Computed values

We ran hybrid DFT (HSE06) on Sr3Lu(BO3)3 [R-3, No. 148] and found that its net magnetization is 0.00 μB per atom. When Tc3Sb3As4 [Im-3m, No. 229] is calculated with r²SCAN+rVV10, the enthalpy of formation is -0.17 eV per atom. We ran r²SCAN+rVV10 on ZnInI3 [P42/nmc, No. 137] and found that its average volume per atom is 36.2 Å3/atom. We ran r²SCAN+rVV10 on the (001) BaSr3Te2Se2 surface [P4/nmm, No. 129] and found that its surface energy σ is 0.41 J/m^2. When Ni2FeSbO6 [R3, No. 146] is calculated with hybrid DFT (HSE06), the net magnetization is 0.10 μB per atom. We ran DFT (r2SCAN) on Ho3Ni6Si2 [Im-3m] and found that its average volume per atom is 14.8 Å3/atom. When the (112) Ca2NiSi3 surface [Fddd, No. 70] (NSP calculation) is calculated with DFT-PBEsol, the vacuum work function is 3.81 eV. We ran DFT (r2SCAN) on an interstitial C atom in Mg2Ni3Ge [R-3m, No. 166] and found that its binding energy for single-C insertion is -2.36 eV, its partial atomic volume of a single added C atom is 10.2 Å3 and its C-induced change in net cell magnetic moment (one atom added) is 0.00 μ_B. When CaHf15O31 [P1] is calculated with DFT (r2SCAN), the volumetric mass density is 9.49 g/cm³, the decomposition energy (negative if stable) is 48 meV/atom and the atomisation energy per atom is 7.69 eV per atom. When the (01-12) rhombohedral tricalcium silicate surface [R3m, No. 160] is calculated with DFT (r2SCAN), the surface energy σ is 1.26 J/m^2. When NaSr4GdYAl(BO3)6 [P1, No. 1] is calculated with DFT (r2SCAN), the enthalpy of formation is -3.08 eV per atom. When GdCu2O4 [C2/c, No. 15] is calculated with DFT (r2SCAN), the modulus of elasticity in shear is 66 GPa and the modulus of elasticity is 176 GPa. When KTbCl4 [P4/nbm, No. 125] is calculated with r²SCAN+rVV10, the enthalpy of formation is -2.50 eV per atom. We ran DFT (r2SCAN) on the (0001) Zr2TaSn2C2 surface [P-3m1, No. 164] and found that its surface energy σ is 0.66 J/m^2. When the (010) Rb2Ge2SiO7 surface [Cc, No. 9] is calculated with r²SCAN+rVV10, the valence band maximum below the vacuum level is 4.33 eV. When the (001) Na2CuIn3Hf3S12 surface [P-1, No. 2] is calculated with r²SCAN+rVV10, the valence band maximum below the vacuum level is 6.32 eV. We ran r²SCANh on Ca3Mg45N32 [R3, No. 146] and found that its average volume per atom is 12.5 Å3/atom. We ran DFT (r2SCAN) on ZrCo2Be2 [C2/m, No. 12] (NSP calculation) and found that its average volume per atom is 11.6 Å3/atom. We ran r²SCAN+rVV10 on chalcopyrite CuGaTe2 [I-42d] (face: (0 0 1)) and found that its Wulff-shape surface energy Σγ_hkl A_hkl/ΣA_hkl is 0.53 J/m^2, its area fraction of the dominant facet family in the Wulff shape is 53 %, its equilibrium morphology flatness is 1, its elongation of the equilibrium crystal habit is 1.11, its equilibrium morphology sphericity is 0.92 and its energy of formation for a particle 5 nanometres in size is -0.204 eV per atom. When LaTh2GeSi4 [Amm2, No. 38] is calculated with hybrid DFT (HSE06), the calculated bandgap is 0.00 eV. We ran r²SCAN+rVV10 on the (100) surface plane of Bi2O2(C4O4) [C2/m, No. 12] and found that its surface energy σ is 0.25 J/m^2. We ran DFT (r2SCAN) on paramontroseite vanadium dioxide and found that its maximum atomic magnetic moment μ_max is 0.85 μ_B, its spontaneous magnetization is 0.37 T, its modulus of the electron spin polarization P(E_F) is 100 % and its energy of the lowest non-ferromagnetic order relative to the ferromagnetic state is 14 meV per magnetic atom. We ran DD-r²SCANH with spin-orbit coupling on BaPbAlTaO6 [F-43m, No. 216] and found that its minimum direct energy gap less the fundamental gap with the dielectric-dependent hybrid DD-r²SCANH is 0.28 eV. When AlSi2C2N [Pmn21, No. 31] is calculated with GW (G0W0 from r²SCAN), the calculated bandgap is 2.77 eV. We ran DFT (r2SCAN) on a neutral Ni monovacancy in V2Ni2Pt [Immm, No. 71] and found that its vacancy-induced change in total magnetic moment is 0.29 μ_B. When the (100) Cd3ZnS4 surface [P-43m, No. 215] is calculated with DFT (r2SCAN), the surface energy σ is 0.66 J/m^2. We ran r²SCAN+U on Fe7CrMo12O48 [R3, No. 146] and found that its average volume per atom is 17.1 Å3/atom. When the (24-1) surface of fergusonite LaNbO4 [C2/c] is calculated with DFT (r2SCAN), the surface energy σ is 1.01 J/m^2. We ran r²SCAN+rVV10 on KNbSe2 [Cm] and found that its modulus of elasticity in shear is 33 GPa and its modulus of elasticity is 84 GPa. We ran DFT (r2SCAN) on the (101) surface of In8Ge7O24(CO4) [Cm] (remark: may be polar) and found that its surface energy σ is 0.94 J/m^2. When Cu3AuAl [P213] is calculated with DFT (r2SCAN), the calculated bandgap is 0.00 eV. We ran DFT (r2SCAN) on the (130) NbWB surface [Cmcm, No. 63] and found that its vacuum work function is 4.10 eV.